We ran optB88-vdW//r²SCAN+rVV10 on tetrakis(ethylmethylamido)hafnium adsorbed on a full inhibitor layer of butylphosphonic acid (bound by BuPO3H2 → PC4H10O3* + ½ H2; 5.7 per nm²) on Ru (0001), bare (1.57 nm² supercell) (remark: not checked against measurements; the reference layer relaxed to a lower form) and found that its molecular adsorption energy (negative if bound) is -0.93 eV.
When MoO2Cl2 adsorbed on a full inhibitor layer of thiophene (bound by thiophene → C4H4S*; 2.6 per nm²), less one molecule per cell, on bare Mo(110) (1.54 nm² cell) is calculated with r²SCAN+rVV10 (remark: not checked against measurements), the molecular adsorption energy (negative if bound) is -5.50 eV.
When B2H6 adsorbed on amorphous HfO2 surface with an OH density of 6.7 nm⁻² (1.19 nm² supercell) is calculated with rev-vdW-DF2//r²SCAN+rVV10 (remark: not checked against measurements; one patch of a glass that a learned potential made), the molecular adsorption energy (negative if bound) is -0.48 eV.
When trichloro(cyclopentadienyl)hafnium adsorbed on a full inhibitor layer of acetylacetone (enol) (bound by Hacac → C5H7O2* + ½ H2; 2.7 per nm²) on bare W(110) (1.48 nm² cell) is calculated with r²SCAN+rVV10 (remark: not checked against measurements), the molecular adsorption energy (negative if bound) is -0.57 eV.
We ran r²SCAN+rVV10 on tricarbonyl(trimethylenemethane)ruthenium adsorbed on a full inhibitor layer of trimethoxy(phenyl)silane (bound by SiPh(OMe)3 + H* → SiC8H11O2* + CH4O; 2.1 per nm²) on amorphous SiO2 surface with an OH density of 4.1 nm⁻² (1.45 nm² supercell) (remark: not checked against measurements; one patch of a glass that a learned potential made; the slab has a lower form) and found that its molecular adsorption energy (negative if bound) is -0.68 eV.
We ran optB88-vdW//r²SCAN+rVV10 on HfCl4 adsorbed on a full inhibitor layer of butylphosphonic acid (bound by BuPO3H2 → PC4H10O3* + ½ H2; 5.4 per nm²), less one molecule per cell, on Cu (111), bare (1.48 nm² supercell) (remark: not checked against measurements; the adsorbed precursor has a lower state, perhaps behind a barrier; the reference layer relaxed to a lower form) and found that its molecular adsorption energy (negative if bound) is -0.41 eV.
When trichloro(propyl)silane adsorbed on clean TiN(100) (1.16 nm² supercell) is calculated with rev-vdW-DF2//r²SCAN+rVV10 (remark: not checked against measurements), the molecular adsorption energy (negative if bound) is -1.63 eV.
When bis(cyclopentadienyl)dihydridomolybdenum adsorbed on Co (0001), bare (0.84 nm² supercell) is calculated with r²SCAN+rVV10 (remark: crowded by its periodic images; the adsorbed molecule has a nearly broken bond), the molecular adsorption energy (negative if bound) is -2.04 eV.
When tetrakis(dimethylamido)hafnium adsorbed on a full inhibitor layer of bis(dimethylamino)dimethylsilane (bound by SiMe2(NMe2)2 + H* → SiC4H12N* + C2H7N; 1.8 per nm²), less one molecule per cell, on amorphous Al2O3 surface with an OH density of 7.2 nm⁻² (1.11 nm² supercell) is calculated with rev-vdW-DF2//r²SCAN+rVV10 (remark: not checked against measurements; crowded by its periodic images; one patch of a glass that a learned potential made; the slab has a lower form), the molecular adsorption energy (negative if bound) is -1.27 eV.
When tetrakis(dimethylamido)hafnium adsorbed on a full inhibitor layer of 3-hexyne (bound by hexyne + H* → C6H11*; 2.7 per nm²), less one molecule per cell, on amorphous TiO2 surface with an OH density of 4.1 nm⁻² (1.46 nm² supercell) is calculated with HSE06-D3(BJ)//r²SCAN+rVV10 (remark: not checked against measurements; it binds more strongly between the inhibitors; one patch of a glass that a learned potential made), the molecular adsorption energy (negative if bound) is -0.93 eV.
When tricarbonyl(trimethylenemethane)ruthenium adsorbed on a full inhibitor layer of butanoic acid (bound by nPrCOOH + NH2* → C4H7O2* + NH3; 4.3 per nm²), less one molecule per cell, on amorphous Si3N4 with 4.3 NH2 and 4.3 NH per nm² (1.16 nm² cell) is calculated with HSE06-D3(BJ)//r²SCAN+rVV10 (remark: not checked against measurements; one patch of a glass that a learned potential made; the slab has a lower form), the molecular adsorption energy (negative if bound) is -0.61 eV.
We ran optB88-vdW//r²SCAN+rVV10 on aniline adsorbed on silicon (100) surface, 2×1 dimer reconstruction, with one hydrogen atom on each dimer atom (1.18 nm² supercell) (remark: not checked against measurements) and found that its molecular adsorption energy (negative if bound) is -0.50 eV.
We ran ωB97M-V//r²SCAN+rVV10 on acetylacetone (enol) adsorbed on OH-terminated a-MoO3 (4.1 OH/nm²) as a model for molybdenum native oxide (1.46 nm² supercell) (remark: not checked against measurements; a structure isn't fully relaxed; one patch of a glass that a learned potential made) and found that its molecular adsorption energy (negative if bound) is -1.01 eV.
When 3-hexyne adsorbed on bare TiSi2(001) in the C54 phase (1.57 nm² supercell) is calculated with RPBE//r²SCAN+rVV10 (remark: not checked against measurements; the adsorbed molecule has a nearly broken bond; the slab has a lower form), the molecular adsorption energy (negative if bound) is -1.14 eV.
We ran r²SCAN+rVV10 on butanethiol adsorbed on 4H-SiC(0001) with 1 ML of H (one atop each surface Si) (0.98 nm² supercell) (remark: not checked against measurements; on the hexagonally stacked one of this polytype's two terraces) and found that its molecular adsorption energy (negative if bound) is -0.37 eV.